formula, system, method, remark, total energy difference with respect to the wurtzite-phase film [meV per formula unit]
layered hexagonal (held flat) AlN with In on 16.7% of the cation sites, "clamped to the wurtzite phase's (0001) plane at -2% biaxial strain, one quasi-random Al40In8N48 cell", HSE06 on r2SCAN+rVV10 geometries, not checked against measurements, 654.7